r2SCAN with HSE06 band edges run on Si(001) covered by Re finished: n-SBH = 0.46 eV, p-SBH = 0.66 eV; vs expt.: Re on Si: Schottky barrier for electrons 0.77 eV ((100) face, n-type Si, polycrystalline metal, I-V)
r2SCAN with HSE06 band edges run on AlGaAs2(001) covered by Ni2Ga3 (remark: this method failed its lab check) finished: n-SBH = 0.88 eV, p-SBH = 0.86 eV
r2SCAN+rVV10 with HSE06 band edges run on hexagonal TiB2(10-11) on an orthorhombic GeS(100) substrate (remark: this method failed a lab check: a barrier's change between two metals on one substrate) finished: n-SBH = 0.99 eV, p-SBH = 0.70 eV
r2SCAN+rVV10 with HSE06 band edges run on In(101)/ZrO2(100) (polar orthorhombic hafnia structure) stack finished: n-SBH = 1.33 eV
r2SCAN+rVV10 with HSE06 band edges run on hexagonal AlB2(0001) on a cubic Li2Te(111) substrate (remark: this method failed a lab check: a barrier's change between two metals on one substrate) finished: n-SBH = 2.80 eV, p-SBH = 0.12 eV
r2SCAN+rVV10 with HSE06 band edges run on Fe2P-type Pd2Si(10-10) on a hexagonal SrCuAs(10-10) substrate (remark: this method failed a lab check: a barrier's change between two metals on one substrate) finished: n-SBH = 0.63 eV, p-SBH = -0.11 eV
r2SCAN with hybrid band edges run on Er0.8Ba0.2O0.85N0.37/GaN (remark: a learned potential made the glass; this method failed a lab check: barrier for electrons; 4f levels left out) finished: conduction band offset ΔE_c (positive if lower in GaN) = 0.727 eV
r2SCAN with HSE06 band edges run on Ge(111) covered by Rh2Ge finished: n-SBH = 0.65 eV, p-SBH = 0.00 eV
r2SCAN+rVV10 with HSE06 band edges run on tetragonal TiAl(110) on a tetragonal AlInAs2(100) [zincblende (110)] substrate (remark: this method failed a lab check: a barrier's change between two metals on one substrate) finished: n-SBH = 0.33 eV, p-SBH = 1.07 eV
r2SCAN+rVV10 with HSE06 band edges run on hexagonal NbSi2(10-11) on a cubic LaN(100) substrate (remark: this method failed a lab check: a barrier's change between two metals on one substrate) finished: n-SBH = -0.35 eV, p-SBH = 1.00 eV
r2SCAN with HSE06 band edges run on MgCu2 on InP(110) (remark: this method failed its lab check) finished: n-SBH = 0.23 eV, p-SBH = 1.11 eV
r2SCAN+rVV10 with HSE06 band edges run on orthorhombic Ag3Sn(100) on a cubic InSb(110) substrate (remark: this method failed a lab check: a barrier's change between two metals on one substrate) finished: n-SBH = -0.17 eV, p-SBH = 0.26 eV
r2SCAN with HSE06 band edges run on AlP(001) covered by Ni2Si (remark: this method failed a lab check: a barrier's change between two contacts on one III–V crystal; this method failed a lab check: a barrier's change between two nitrides or other such compounds on Si or Ge) finished: n-SBH = 0.69 eV, p-SBH = 1.56 eV
r2SCAN with HSE06 band edges run on IrSi on GaN(000-1) (remark: this method failed its lab check) finished: n-SBH = 0.78 eV, p-SBH = 2.38 eV
r2SCAN+rVV10 with HSE06 band edges run on Cu(001) on AlF3(10−10) (rhombohedral trifluoride structure) finished: n-SBH = 2.40 eV
r2SCAN with HSE06 band edges run on NbSi2 on In2AsP(001) (remark: this method failed a lab check: a barrier's change between two contacts on one III–V crystal; this method failed a lab check: a barrier's change between two nitrides or other such compounds on Si or Ge) finished: n-SBH = 0.14 eV, p-SBH = 0.61 eV
r2SCAN+rVV10 with HSE06 band edges run on Au(001) on TiO2(101) (anatase structure) finished: n-SBH = 0.41 eV; vs expt.: Au on TiO2: Schottky barrier for electrons 0.95 eV (298 K, 35 nm sputtered Au, in air, barrier raised by adsorbed oxygen, current-voltage)
r2SCAN with hybrid band edges run on Al0.8Y0.2O1.29N0.14/4H-SiC (remark: a learned potential made the glass; this method failed a lab check: barrier for electrons) finished: conduction band offset ΔE_c (positive if lower in 4H-SiC) = 0.935 eV
r2SCAN+rVV10 with HSE06 band edges run on trigonal Sc2C(0001) on an orthorhombic LaAsTe(001) substrate (remark: this method failed a lab check: a barrier's change between two metals on one substrate) finished: n-SBH = -0.20 eV, p-SBH = 0.65 eV
r2SCAN+rVV10 with HSE06 band edges run on orthorhombic PtSi(101) on a monoclinic MgWO4(010) substrate (remark: this method failed a lab check: a barrier's change between two metals on one substrate) finished: n-SBH = 0.67 eV, p-SBH = 4.14 eV
r2SCAN+rVV10 with HSE06 band edges run on Ru(0001) on MgF2(101) (rutile structure) finished: n-SBH = 3.32 eV
r2SCAN+rVV10 with HSE06 band edges run on Sb(0001)/1L-GaSe (remark: this method failed a lab check: a barrier's change between two contacts, against spectra) finished: n-SBH = 0.822 eV, p-SBH = 2.166 eV
r2SCAN with HSE06 band edges run on Si(110) covered by CoSi2, with interfacial B (remark: this method failed its lab check) finished: n-SBH = 0.93 eV, p-SBH = 0.18 eV
r2SCAN with HSE06 band edges run on SiGe(110) covered by TiRh3 (remark: this method failed its lab check) finished: n-SBH = 0.71 eV, p-SBH = 0.32 eV